Simulation summary

Compound; Symmetry; System; Functional; Remark; Result
ZrNiInSe3; Cmcm; Mn substituting for Ni, 1 in 6; HSE06; doubtful: the run may have ended in a false, metastable or unconverged electronic or spin state; total spin moment m_s of the cell 9 Bohr magnetons
Sr2Sb2O4BrCl; Pm, No. 6; -; HSE06; -; E_f -2.11 eV/atom